Calculated properties

WC predicts that ZrHfO4 in No. 88 (remark: doubtful: it includes the strain energy of another functional's geometry) has an energy relative to the Pc phase of 35.49 meV per atom.
SCAN gives fergusonite TaLuO4 in No. 15 (remark: doubtful: it includes the strain energy of another functional's geometry) an energy relative to the Pc phase of -31.71 meV per atom.
LDA predicts that ZnMgO2 in No. 166 (remark: doubtful: it includes the strain energy of another functional's geometry) has an energy relative to the Pc phase of -8.12 meV per atom.
SevenNet-0 (machine-learned potential) predicts that NbVO4 in No. 119 has an energy relative to the Pc phase of 17.49 meV per atom.